## orthorhombic HfGeSi₂O₈ [Pmmm], at 10 GPa
r2SCAN results
a: 2.835 Å
unit cell dimension b: 6.212 Å
lattice constant c: 6.221 Å
mass per unit volume: 6.598 g/cm³
average nearest-neighbor distance ⟨dNN⟩: 1.817 Å
shortest O–neighbor distance in the first coordination shell: 1.769 Å

## orthorhombic Fe₂IrB₂ (iron iridium boride) [Pnnm]
PBE results
cell volume per atom: 9.6 Å3/atom

## orthorhombic ordered Hf₀.₅Ti₀.₅O₂ [P2₁2₁2]
HSE06 results
calculated E_gap: 4.30 eV
expt.: Hf0.5Ti0.5O2 (orthorhombic, Pbcn): optical gap = 3.42 eV (nanostructure, nanocrystalline sputtered film, allowed indirect transition, optical transmission)

## tetragonal EuFe₄Ge₂ (europium iron germanide) [P4₂/mnm]
PBE+U results
highest spin moment of any atom: 6.740 μ_B

## monoclinic ordered PtNiSi₀.₅Ge₁.₅ [Pm], +3% biaxial strain in the (001) plane
WC results
calculated E_gap: 0.00 eV

## tetragonal FeCo₂Ni intermetallic [P4/mmm], on the lattice of FePt2Ni
PBEsol results
electronic density of states near the Fermi level (within about 0.2 eV): 1.168 states/eV per atom
average Fermi velocity: 2.864 10⁵ m/s
spin polarisation near the Fermi level: -72.26 %
highest spin moment of any atom: 2.867 μ_B

## tetragonal YTi₂Pb₂Sb (yttrium titanium lead antimonide) [P4mm], at 2 GPa
AM05 results
electronic density of states near the Fermi level (within about 0.2 eV): 0.924 states/eV per atom

## orthorhombic CdTiH₃F₃ [Pmmm], +1.2% uniaxial strain along [010]
PBEsol results
cell volume per atom: 15.2 Å3/atom